1. testibiopalladite (PdSbTe): PBEsol with spin–orbit coupling TCR at room temperature 0.35 % per K, resistivity ρ at T = 77 K 6.0 μΩ cm, electrical resistivity ρ at room temperature of a 8 nm wire oriented along the most favourable of the three axes 63 μΩ cm, current-weighted MFP at room temperature 7.3 nm, Drude momentum relaxation time at room temperature 11 fs, electronic thermal conductivity from the Wiedemann–Franz law at room temperature 24 W/mK
2. fluorite-type PtGa2 in Fm-3m: r2SCAN TCR at room temperature 0.35 % per K, resistivity ρ at T = 77 K 2.2 μΩ cm, electrical resistivity ρ at room temperature of a 8 nm wire oriented along the most favourable of the three axes 21 μΩ cm, current-weighted MFP at room temperature 8.0 nm, Drude momentum relaxation time at room temperature 6.3 fs, electronic thermal conductivity from the Wiedemann–Franz law at room temperature 67 W/mK
3. half-Heusler MgNiSb in F-43m: r2SCAN TCR at room temperature 0.37 % per K, resistivity ρ at T = 77 K 1.2 μΩ cm, electrical resistivity ρ at room temperature of a 8 nm wire oriented along the most favourable of the three axes 19 μΩ cm, current-weighted MFP at room temperature 13 nm, Drude momentum relaxation time at room temperature 16 fs, electronic thermal conductivity from the Wiedemann–Franz law at room temperature 85 W/mK
4. tetragonal YCu2Ge2 (yttrium copper germanide) in I4/mmm, tetragonal: r2SCAN TCR at room temperature 0.36 % per K, resistivity ρ at T = 77 K 2.3 μΩ cm, electrical resistivity ρ at room temperature of a 8 nm wire oriented along the most favourable of the three axes 37 μΩ cm, current-weighted MFP at room temperature 15 nm, Drude momentum relaxation time at room temperature 16 fs, electronic thermal conductivity from the Wiedemann–Franz law at room temperature 53 W/mK
5. tetragonal BiCu3Se4 (bismuth copper selenide) in I-42m, tetragonal: PBEsol with spin–orbit coupling TCR at room temperature 0.35 % per K, resistivity ρ at T = 77 K 19 μΩ cm, electrical resistivity ρ at room temperature of a 8 nm wire oriented along the most favourable of the three axes 110 μΩ cm, current-weighted MFP at room temperature 3.1 nm, Drude momentum relaxation time at room temperature 8.7 fs, electronic thermal conductivity from the Wiedemann–Franz law at room temperature 8.2 W/mK
6. Zr3SiC in Cmcm: r2SCAN TCR at room temperature 0.40 % per K, resistivity ρ at T = 77 K 3.6 μΩ cm, electrical resistivity ρ at room temperature of a 8 nm wire oriented along the most favourable of the three axes 26 μΩ cm, current-weighted MFP at room temperature 4.9 nm, Drude momentum relaxation time at room temperature 11 fs, electronic thermal conductivity from the Wiedemann–Franz law at room temperature 23 W/mK
7. trigonal HfZr2C3 (hafnium zirconium carbide) in P-3m1, trigonal: PBEsol with spin–orbit coupling TCR at room temperature 0.52 % per K, resistivity ρ at T = 77 K 0.87 μΩ cm, electrical resistivity ρ at room temperature of a 8 nm wire oriented along the most favourable of the three axes 58 μΩ cm, current-weighted MFP at room temperature 25 nm, Drude momentum relaxation time at room temperature 32 fs, electronic thermal conductivity from the Wiedemann–Franz law at room temperature 48 W/mK
8. CInNb2 MAX phase in P63/mmc, hexagonal: r2SCAN TCR at room temperature 0.40 % per K, resistivity ρ at T = 77 K 2.8 μΩ cm, electrical resistivity ρ at room temperature of a 8 nm wire oriented along the most favourable of the three axes 33 μΩ cm, current-weighted MFP at room temperature 6.5 nm, Drude momentum relaxation time at room temperature 11 fs, electronic thermal conductivity from the Wiedemann–Franz law at room temperature 31 W/mK
9. tetragonal Pd8In2Se (palladium indium selenide) in P4/mmm, tetragonal: r2SCAN TCR at room temperature 0.35 % per K, resistivity ρ at T = 77 K 4.6 μΩ cm, electrical resistivity ρ at room temperature of a 8 nm wire oriented along the most favourable of the three axes 59 μΩ cm, current-weighted MFP at room temperature 15 nm, Drude momentum relaxation time at room temperature 23 fs, electronic thermal conductivity from the Wiedemann–Franz law at room temperature 30 W/mK
10. B33 HfPt in Cmcm, orthorhombic: r2SCAN TCR at room temperature 0.35 % per K, resistivity ρ at T = 77 K 3.9 μΩ cm, electrical resistivity ρ at room temperature of a 8 nm wire oriented along the most favourable of the three axes 23 μΩ cm, current-weighted MFP at room temperature 9.8 nm, Drude momentum relaxation time at room temperature 15 fs, electronic thermal conductivity from the Wiedemann–Franz law at room temperature 38 W/mK
11. B19 WIr in Pmma: r2SCAN TCR at room temperature 0.36 % per K, resistivity ρ at T = 77 K 1.8 μΩ cm, electrical resistivity ρ at room temperature of a 8 nm wire oriented along the most favourable of the three axes 18 μΩ cm, current-weighted MFP at room temperature 7.8 nm, Drude momentum relaxation time at room temperature 9.3 fs, electronic thermal conductivity from the Wiedemann–Franz law at room temperature 62 W/mK
12. tetragonal GeLa2Ni4P3 in P-4m2, tetragonal: r2SCAN TCR at room temperature 0.36 % per K, resistivity ρ at T = 77 K 8.0 μΩ cm, electrical resistivity ρ at room temperature of a 8 nm wire oriented along the most favourable of the three axes 56 μΩ cm, current-weighted MFP at room temperature 4.2 nm, Drude momentum relaxation time at room temperature 7.6 fs, electronic thermal conductivity from the Wiedemann–Franz law at room temperature 16 W/mK
13. alpha′-Ag3In: r2SCAN TCR at room temperature 0.34 % per K, resistivity ρ at T = 77 K 1.2 μΩ cm, electrical resistivity ρ at room temperature of a 8 nm wire oriented along the most favourable of the three axes 16 μΩ cm, current-weighted MFP at room temperature 17 nm, Drude momentum relaxation time at room temperature 12 fs, electronic thermal conductivity from the Wiedemann–Franz law at room temperature 130 W/mK
14. CaPdPb in P-62m: r2SCAN TCR at room temperature 0.34 % per K, resistivity ρ at T = 77 K 8.9 μΩ cm, electrical resistivity ρ at room temperature of a 8 nm wire oriented along the most favourable of the three axes 48 μΩ cm, current-weighted MFP at room temperature 6.2 nm, Drude momentum relaxation time at room temperature 8.5 fs, electronic thermal conductivity from the Wiedemann–Franz law at room temperature 18 W/mK
15. cubic intermetallic MgCu4In in F-43m, cubic: r2SCAN TCR at room temperature 0.36 % per K, resistivity ρ at T = 77 K 1.6 μΩ cm, electrical resistivity ρ at room temperature of a 8 nm wire oriented along the most favourable of the three axes 20 μΩ cm, current-weighted MFP at room temperature 11 nm, Drude momentum relaxation time at room temperature 11 fs, electronic thermal conductivity from the Wiedemann–Franz law at room temperature 82 W/mK
16. tetragonal BaNb7O9 (barium niobium oxide) in P4/mmm, tetragonal: r2SCAN TCR at room temperature 0.41 % per K, resistivity ρ at T = 77 K 3.3 μΩ cm, electrical resistivity ρ at room temperature of a 8 nm wire oriented along the most favourable of the three axes 48 μΩ cm, current-weighted MFP at room temperature 9.0 nm, Drude momentum relaxation time at room temperature 16 fs, electronic thermal conductivity from the Wiedemann–Franz law at room temperature 20 W/mK
17. orthorhombic intermetallic Ho2Ni2Pb in Cmmm, orthorhombic: r2SCAN TCR at room temperature 0.35 % per K, resistivity ρ at T = 77 K 4.8 μΩ cm, electrical resistivity ρ at room temperature of a 8 nm wire oriented along the most favourable of the three axes 23 μΩ cm, current-weighted MFP at room temperature 5.8 nm, Drude momentum relaxation time at room temperature 9.3 fs, electronic thermal conductivity from the Wiedemann–Franz law at room temperature 31 W/mK
18. orthorhombic YRh4Ge2 (yttrium rhodium germanide) in Pnma, orthorhombic: PBEsol TCR at room temperature 0.36 % per K, resistivity ρ at T = 77 K 13 μΩ cm, electrical resistivity ρ at room temperature of a 8 nm wire oriented along the most favourable of the three axes 58 μΩ cm, current-weighted MFP at room temperature 5.3 nm, Drude momentum relaxation time at room temperature 16 fs, electronic thermal conductivity from the Wiedemann–Franz law at room temperature 9.8 W/mK
19. hexagonal intermetallic DyAl3 in P63/mmc, hexagonal: r2SCAN TCR at room temperature 0.38 % per K, resistivity ρ at T = 77 K 1.5 μΩ cm, electrical resistivity ρ at room temperature of a 8 nm wire oriented along the most favourable of the three axes 30 μΩ cm, current-weighted MFP at room temperature 17 nm, Drude momentum relaxation time at room temperature 19 fs, electronic thermal conductivity from the Wiedemann–Franz law at room temperature 57 W/mK
20. cubic intermetallic Ni2ZrSn in Fm-3m, cubic: PBEsol with spin–orbit coupling TCR at room temperature 0.34 % per K, resistivity ρ at T = 77 K 12 μΩ cm, electrical resistivity ρ at room temperature of a 8 nm wire oriented along the most favourable of the three axes 71 μΩ cm, current-weighted MFP at room temperature 2.7 nm, Drude momentum relaxation time at room temperature 5.5 fs, electronic thermal conductivity from the Wiedemann–Franz law at room temperature 13 W/mK
21. BaSi in Cmcm: r2SCAN TCR at room temperature 0.36 % per K, resistivity ρ at T = 77 K 11 μΩ cm, current-weighted MFP at room temperature 11 nm, Drude momentum relaxation time at room temperature 24 fs, electronic thermal conductivity from the Wiedemann–Franz law at room temperature 11 W/mK, free-carrier plasma frequency 1.7 eV
22. alpha-BW in I41/amd, tetragonal: PBEsol with spin–orbit coupling TCR at room temperature 0.40 % per K, resistivity ρ at T = 77 K 2.2 μΩ cm, electrical resistivity ρ at room temperature of a 8 nm wire oriented along the most favourable of the three axes 27 μΩ cm, current-weighted MFP at room temperature 7.1 nm, Drude momentum relaxation time at room temperature 9.3 fs, electronic thermal conductivity from the Wiedemann–Franz law at room temperature 44 W/mK
23. hexagonal Ca2PdGe3 (calcium palladium germanide) in P6/mmm, hexagonal: r2SCAN TCR at room temperature 0.36 % per K, resistivity ρ at T = 77 K 5.4 μΩ cm, electrical resistivity ρ at room temperature of a 8 nm wire oriented along the most favourable of the three axes 39 μΩ cm, current-weighted MFP at room temperature 12 nm, Drude momentum relaxation time at room temperature 14 fs, electronic thermal conductivity from the Wiedemann–Franz law at room temperature 24 W/mK
24. A15 RhV3: r2SCAN TCR at room temperature 0.39 % per K, resistivity ρ at T = 77 K 2.1 μΩ cm, electrical resistivity ρ at room temperature of a 8 nm wire oriented along the most favourable of the three axes 37 μΩ cm, current-weighted MFP at room temperature 6.3 nm, Drude momentum relaxation time at room temperature 15 fs, electronic thermal conductivity from the Wiedemann–Franz law at room temperature 32 W/mK
25. CaNiGe2 in Cmcm: r2SCAN TCR at room temperature 0.36 % per K, resistivity ρ at T = 77 K 3.8 μΩ cm, electrical resistivity ρ at room temperature of a 8 nm wire oriented along the most favourable of the three axes 28 μΩ cm, current-weighted MFP at room temperature 6.4 nm, Drude momentum relaxation time at room temperature 9.4 fs, electronic thermal conductivity from the Wiedemann–Franz law at room temperature 33 W/mK
26. Ti2P in P-62m: r2SCAN TCR at room temperature 0.39 % per K, resistivity ρ at T = 77 K 15 μΩ cm, electrical resistivity ρ at room temperature of a 8 nm wire oriented along the most favourable of the three axes 160 μΩ cm, current-weighted MFP at room temperature 2.0 nm, Drude momentum relaxation time at room temperature 6.5 fs, electronic thermal conductivity from the Wiedemann–Franz law at room temperature 5.0 W/mK
27. orthorhombic YNiGe2 (yttrium nickel germanide) in Cmcm, orthorhombic: r2SCAN TCR at room temperature 0.36 % per K, resistivity ρ at T = 77 K 4.4 μΩ cm, electrical resistivity ρ at room temperature of a 8 nm wire oriented along the most favourable of the three axes 37 μΩ cm, current-weighted MFP at room temperature 6.1 nm, Drude momentum relaxation time at room temperature 8.8 fs, electronic thermal conductivity from the Wiedemann–Franz law at room temperature 28 W/mK
28. La2Ni3Si2 in P21/c: PBEsol TCR at room temperature 0.36 % per K, resistivity ρ at T = 77 K 30 μΩ cm, electrical resistivity ρ at room temperature of a 8 nm wire oriented along the most favourable of the three axes 160 μΩ cm, current-weighted MFP at room temperature 2.1 nm, Drude momentum relaxation time at room temperature 8.9 fs, electronic thermal conductivity from the Wiedemann–Franz law at room temperature 4.4 W/mK
29. hexagonal Sb3SiZr5 in P63/mcm, hexagonal: PBEsol with spin–orbit coupling TCR at room temperature 0.37 % per K, resistivity ρ at T = 77 K 8.4 μΩ cm, electrical resistivity ρ at room temperature of a 8 nm wire oriented along the most favourable of the three axes 65 μΩ cm, current-weighted MFP at room temperature 5.8 nm, Drude momentum relaxation time at room temperature 15 fs, electronic thermal conductivity from the Wiedemann–Franz law at room temperature 13 W/mK
30. cubic intermetallic Cu7Al in Fm-3m, cubic: r2SCAN TCR at room temperature 0.37 % per K, resistivity ρ at T = 77 K 0.52 μΩ cm, electrical resistivity ρ at room temperature of a 8 nm wire oriented along the most favourable of the three axes 13 μΩ cm, current-weighted MFP at room temperature 24 nm, Drude momentum relaxation time at room temperature 22 fs, electronic thermal conductivity from the Wiedemann–Franz law at room temperature 210 W/mK
31. HfVSi in P4/nmm: r2SCAN TCR at room temperature 0.40 % per K, resistivity ρ at T = 77 K 1.5 μΩ cm, electrical resistivity ρ at room temperature of a 8 nm wire oriented along the most favourable of the three axes 30 μΩ cm, current-weighted MFP at room temperature 11 nm, Drude momentum relaxation time at room temperature 22 fs, electronic thermal conductivity from the Wiedemann–Franz law at room temperature 48 W/mK
32. anti-CdI2-type CTa2: PBEsol with spin–orbit coupling TCR at room temperature 0.41 % per K, resistivity ρ at T = 77 K 3.7 μΩ cm, electrical resistivity ρ at room temperature of a 8 nm wire oriented along the most favourable of the three axes 60 μΩ cm, current-weighted MFP at room temperature 15 nm, Drude momentum relaxation time at room temperature 27 fs, electronic thermal conductivity from the Wiedemann–Franz law at room temperature 26 W/mK